Simulation summary

Compound & Case & Functional & Remark & Result \\
\hline
bare W(110) surface & reaction [C4H9S]* + Hf(MeCp)2Me2 → Me* + [C4H9S]Hf(MeCp)2Me (Hf(MeCp)2Me2 = dimethylbis(methylcyclopentadienyl)hafnium) at a full inhibitor layer of butanethiol (bound by BuSH → C4H9S* + ½ H2; 6.1 per nm²), 1.48 nm² cell, gas at 10 Pa & transition-state theory on optB88-vdW//r2SCAN+rVV10 & not checked against measurements; a structure isn't fully relaxed; an inhibitor lifts off the surface, over an unknown barrier; from a constrained structure, not a true saddle; with estimated vibrations & Arrhenius activation energy of the reaction from the adsorbed state (250 °C) 4.66 eV; log10 of the rate constant of the reaction from the adsorbed state in s⁻¹ (250 °C) -33.5; log10 of the reaction probability per collision (250 °C) -46.4 \\
bare Cu(111) surface & reaction Ru(PhEt)(Et-chd) → Ru(Et-chd)* + PhEt* (Ru(PhEt)(Et-chd) = (1-ethyl-1,4-cyclohexadiene)(ethylbenzene)ruthenium) at a full inhibitor layer of acetylacetone (enol) (bound by Hacac → C5H7O2* + ½ H2; 2.7 per nm²), less one molecule per cell,, 1.48 nm² cell & r2SCAN+rVV10 & not checked against measurements; from a constrained structure, not a true saddle; the inhibitors move aside, over an unknown barrier & transition-state energy (relative to the separated reactants) -0.80 eV; activation barrier (from the adsorbed state) 0.40 eV; shift of the transition-state energy by the inhibitor (inhibited less uninhibited surface, each at its best site) -0.35 eV \\
amorphous SiO$_{2}$ surface bearing 4.1 OH groups per nm² & dicarbonyl(cyclopentadienyl)cobalt adsorbed on a full inhibitor layer of acetic acid (bound by AcOH + OH* → C2H3O2* + H2O; 3.4 per nm²), 1.45 nm² cell & transition-state theory on r2SCAN+rVV10 & not checked against measurements; one patch of a glass that a learned potential made; the slab has a lower form; with estimated vibrations & Arrhenius activation energy of molecular desorption (250 °C) 0.58 eV; log10 of the prefactor of molecular desorption in s⁻¹ (250 °C) 17.2; log10 of the rate constant of molecular desorption in s⁻¹ (150 °C) 10.3; log10 of the rate constant of molecular desorption in s⁻¹ (250 °C) 11.6; log10 of the rate constant of molecular desorption in s⁻¹ (350 °C) 12.5 \\
bare Co(0001) surface & reaction [C4H9S]* + CoCp(CO)2 → [C4H9S]Co(C5H5)(CO)* + CO (CoCp(CO)2 = dicarbonyl(cyclopentadienyl)cobalt) at a full inhibitor layer of butanethiol (bound by BuSH → C4H9S* + ½ H2; 6.1 per nm²), 1.47 nm² cell, gas at 10 Pa & transition-state theory on rev-vdW-DF2//r2SCAN+rVV10 & not checked against measurements; from a constrained structure, not a true saddle; the final products' energy is unknown; with estimated vibrations & log10 of the net rate per site in s⁻¹, ignoring competing reactions (150 °C) -54.1; log10 of the net rate per site in s⁻¹, ignoring competing reactions (250 °C) -44.1; log10 of the net rate per site in s⁻¹, ignoring competing reactions (350 °C) -37.2 \\
dimerized (100) face of Si$_{0.5}$Ge$_{0.5}$ (2×1 reconstruction, every dimer atom singly H-terminated) & reaction Ge-H* + MoOCl4 → Ge-Cl* + MoHOCl3, 1.22 nm² cell & HSE06-D3(BJ)//r2SCAN+rVV10 & not checked against measurements; one random arrangement of the alloy & reaction energy (from the separated reactants to the adsorbed products) -0.83 eV; reaction energy (from the separated reactants to the separated products) -0.27 eV; desorption energy of the gaseous product 0.57 eV \\
4H-SiC(0001) slab with every top-layer silicon atom terminated by one hydrogen atom & reaction Si-H* + Ru(dmbd)(CO)3 → Si-Ru(CO)3(dmbd·H)* (Ru(dmbd)(CO)3 = tricarbonyl(2,3-dimethylbutadiene)ruthenium), 0.98 nm² cell & ωB97M-V//r2SCAN+rVV10 & not checked against measurements; on the hexagonally stacked one of this polytype's two terraces & reaction energy (from the separated reactants to the adsorbed products) 1.08 eV \\
AlN(0001), with NH2 on three in four of the top Al atoms and NH3 on the rest, carrying the product of Ru(chd)(CO)3 → Ru(chd)(CO)2* + CO & reaction Ru(chd)(CO)2* + H2 → Ru(chd)(CO)(H2)* + CO (with further changes of bonds), 1.00 nm² cell & r2SCAN+rVV10 & not checked against measurements; a higher saddle may lie on the way; the ligand could probably leave far faster unaided; the polar slab has an unscreened field; the reference surface relaxed to a lower form; the saddle may be that of another motion; the surface rearranged as it relaxed & transition-state energy (relative to the separated reactants) 2.20 eV \\
bare Mo(110) surface & reaction C6H13S* → C6H13* + S* at a full inhibitor layer of hexanethiol (bound by HexSH → C6H13S* + ½ H2; 5.9 per nm²), 1.54 nm² cell & transition-state theory on rev-vdW-DF2//r2SCAN+rVV10 & r2SCAN+rVV10 missed its lab check on layers' densities and losses; with estimated vibrations & Arrhenius activation energy of the forward reaction (250 °C) 0.73 eV; log10 of the rate constant of the forward reaction in s⁻¹ (250 °C) 6.5; log10 of the forward rate per site in s⁻¹, ignoring the reverse reaction (250 °C) 6.5 \\
disordered RuO2 layer on Ru(0001), with 3.8 OH per nm² (a model of ruthenium's native oxide) & tricarbonyl(trimethylenemethane)ruthenium adsorbed on a full inhibitor layer of pyridine (bound by pyridine → pyridine*; 1.9 per nm²), 1.57 nm² cell, gas at 10 Pa & transition-state theory on optB88-vdW//r2SCAN+rVV10 & not checked against measurements; its electronic state is in doubt; one patch of a glass that a learned potential made; the reference layer relaxed to a lower form; with estimated vibrations & log10 of the equilibrium fractional coverage by the intact molecule, ignoring reactions (250 °C) -2.9 \\
bare (110) face of NiAl & reaction BuSH → SBu* + H* (by S-H scission; BuSH = butanethiol), 0.92 nm² cell & optB88-vdW//r2SCAN+rVV10 & not checked against measurements & reaction energy (from the separated reactants to the adsorbed products, with the surface annealed) -1.54 eV \\
Cu2O(100) with 5.6 bridging OH per nm² (a model of copper's native oxide), carrying the product of O-H* + RuCpEt(CO)2 → O-RuEt(CO)2* + CpH & H2 adsorbed, 1.43 nm² cell & transition-state theory on rev-vdW-DF2//r2SCAN+rVV10 & not checked against measurements; the precursor's own reaction is doubtful & log10 of the rate constant of molecular desorption in s⁻¹ (250 °C) 13.0; log10 of the rate constant of molecular desorption in s⁻¹ (350 °C) 13.0; log10 of the rate constant of molecular desorption in s⁻¹ (450 °C) 12.9 \\
CoSi$_{2}$(111) terminating in a Si-Co-Si sandwich layer, without adsorbates & MoCl5 adsorbed on a full inhibitor layer of butanethiol (bound by BuSH → C4H9S* + H*; 3.6 per nm²), 1.10 nm² cell & rev-vdW-DF2//r2SCAN+rVV10 & not checked against measurements; the adsorbed precursor is ionized, so this holds only at about one per cell & molecular adsorption energy (negative if bound) -1.49 eV \\
amorphous InGaZnO$_{4}$ surface bearing 6.9 OH groups per nm² & bis(ethylbenzene)molybdenum adsorbed, 1.16 nm² cell, gas at 10 Pa & transition-state theory on r2SCAN+rVV10 & not checked against measurements; an electron probably moves on adsorption; one patch of a glass that a learned potential made; the slab has a lower form & log10 of the equilibrium fractional coverage by the intact molecule, ignoring reactions (250 °C) -2.3 \\
amorphous TiO2 with 4.1 OH per nm², carrying the product of O-H* + Mo(MeCp)(CO)2(NO) → O-Mo(CO)2(NO)* + MeCpH & reaction Mo(CO)2(NO)* + H2 → Mo(CO)(NO)(H2)* + CO, 1.46 nm² cell & HSE06-D3(BJ)//r2SCAN+rVV10 & not checked against measurements; one patch of a glass that a learned potential made & activation barrier (from the adsorbed state) 2.00 eV; transition-state energy (relative to the separated reactants) 1.58 eV; reaction energy (from the separated reactants to the adsorbed products) 1.06 eV; reaction energy (from the separated reactants to the separated products) 1.20 eV; desorption energy of the gaseous product 0.14 eV \\
bare amorphous HfO$_{2}$ substrate & reaction Ru(tmm)(CO)3 → RuC7H6O3* (in which its C bonds to the surface's O; Ru(tmm)(CO)3 = tricarbonyl(trimethylenemethane)ruthenium), 1.19 nm² cell, gas at 10 Pa & transition-state theory on HSE06-D3(BJ)//r2SCAN+rVV10 & r2SCAN+rVV10 missed its lab check on sticking probabilities; one patch of a glass that a learned potential made; the adsorbed molecule has a nearly broken bond & Arrhenius activation energy of the reaction from the adsorbed state (250 °C) 0.45 eV; log10 of the rate constant of the reaction from the adsorbed state in s⁻¹ (250 °C) 8.4; log10 of the forward rate per site in s⁻¹, ignoring the reverse reaction (250 °C) 4.1 \\
uncovered cubic TaN(100) in a distorted form & reaction Ta(NMe2)5 → Ta(NMe2)4* + NMe2* (Ta(NMe2)5 = pentakis(dimethylamido)tantalum) at a full inhibitor layer of aniline (bound by aniline → C6H6N* + ½ H2; 3.9 per nm²), less one molecule per cell,, 1.54 nm² cell & rev-vdW-DF2//r2SCAN+rVV10 & not checked against measurements; a product has no bond to the surface, and might desorb; its electronic state is in doubt; the ideal slab's distortion is peculiar to this cell & reaction energy (from the separated reactants to the adsorbed products) 0.07 eV \\
Ge(100)-(2×1), with one H on each dimer atom & Si2H6 adsorbed, 1.28 nm² cell, gas at 10 Pa & transition-state theory on rev-vdW-DF2//r2SCAN+rVV10 & not checked against measurements & log10 of the equilibrium fractional coverage by the intact molecule, ignoring reactions (250 °C) -8.8 \\
bare Ru(0001) & reaction HfCl4 → HfCl3* + Cl* at a full inhibitor layer of butyltrihydroxysilane (bound by Si(nBu)(OH)3 → SiC4H11O3* + ½ H2; 5.1 per nm²), less one molecule per cell,, 1.57 nm² cell, gas at 10 Pa & transition-state theory on optB88-vdW//r2SCAN+rVV10 & not checked against measurements; from a constrained structure, not a true saddle; the rate leaves out the wait in a deeper state, so may be far too fast; the reference layer relaxed to a lower form; the top may be a constrained point on the way into the layer; with estimated vibrations & log10 of the net rate per site in s⁻¹, ignoring competing reactions (150 °C) -5.3; log10 of the net rate per site in s⁻¹, ignoring competing reactions (250 °C) -4.3; log10 of the net rate per site in s⁻¹, ignoring competing reactions (350 °C) -3.7 \\
amorphous WO3 with 4.1 OH per nm² (a model of tungsten's native oxide), carrying the product of O-H* + Ru(dmbd)(CO)3 → O-Ru(CO)3(dmbd·H)* & reaction Ru(CO)3(dmbd·H)* + H2 → Ru(CO)2(dmbd·H)(H2)* + CO, 1.46 nm² cell, gas at 10 Pa & transition-state theory on optB88-vdW//r2SCAN+rVV10 & not checked against measurements; one patch of a glass that a learned potential made; the ligand could probably leave far faster unaided; the saddle may be that of another motion; with estimated vibrations & log10 of the net rate per site in s⁻¹, ignoring competing reactions (150 °C) -8.4; log10 of the net rate per site in s⁻¹, ignoring competing reactions (250 °C) -5.6; log10 of the net rate per site in s⁻¹, ignoring competing reactions (350 °C) -3.8; log10 of the net rate per site in s⁻¹, ignoring competing reactions (450 °C) -2.4 \\
Co native oxide surface model: wurtzite CoO(0001), 5.7 OH/nm², all bridging & reaction Ru(tmm)(CO)3 → Ru(tmm)(CO)2* + CO (Ru(tmm)(CO)3 = tricarbonyl(trimethylenemethane)ruthenium) at a full inhibitor layer of aniline (bound by aniline + OH* → C6H6N* + H2O; 3.6 per nm²), less one molecule per cell,, 1.40 nm² cell & optB88-vdW//r2SCAN+rVV10 & not checked against measurements; from a constrained structure, not a true saddle; this method nearly closes the oxide's gap & transition-state energy (relative to the separated reactants) 0.27 eV; activation barrier (from the adsorbed state) 1.08 eV; shift of the transition-state energy by the inhibitor (inhibited less uninhibited surface, each at its best site) -0.36 eV \\
bare Ta(110) surface & inhibitor layer of butanethiol (bound by BuSH → C4H9S* + ½ H2), 1.23 nm² cell & r2SCAN+rVV10 & this method missed its lab check on layers' densities and losses & saturation coverage (until sites run out or further molecules gain over 2.0 eV less than the first) 5.7 molecules per nm² \\
bare (100) face of TiN & reaction [C4H9S]* + MoO2(acac)2 → acac* + [C4H9S]MoO2(acac) (MoO2(acac)2 = bis(acetylacetonato)dioxomolybdenum) at a full inhibitor layer of butanethiol (bound by BuSH → C4H9S* + ½ H2; 5.6 per nm²), less one molecule per cell,, 1.78 nm² cell & optB88-vdW//r2SCAN+rVV10 & not checked against measurements; other bonds change too; the reference layer relaxed to a lower form & reaction energy (from the separated reactants to the separated products) 0.82 eV \\
bare Pt(111) & reaction HfCp(NMe2)3 → C11H22HfN3* + H* (by C-H scission; HfCp(NMe2)3 = (cyclopentadienyl)tris(dimethylamido)hafnium), 1.07 nm² cell & rev-vdW-DF2//r2SCAN+rVV10 & r2SCAN+rVV10 missed its lab check on barriers; its electronic state is in doubt & activation barrier (from the adsorbed state) 0.84 eV; transition-state energy (relative to the separated reactants) -1.74 eV \\
amorphous Si3N4 with 4.3 NH2 and 4.3 NH per nm² & tetrakis(dimethylamido)hafnium adsorbed on a full inhibitor layer of octylphosphonic acid (bound by OctPO3H2 + NH2* → PC8H18O3* + NH3; 4.3 per nm²), 1.16 nm² cell & r2SCAN+rVV10 & one patch of a glass that a learned potential made; the slab has a lower form & shortest distance from the molecule's Hf to an inhibitor's H 3.14 Å; height of the precursor's Hf above the undisturbed layer's top heavy atom 2.3 Å; net Bader charge of the adsorbed molecule 0.02 e \\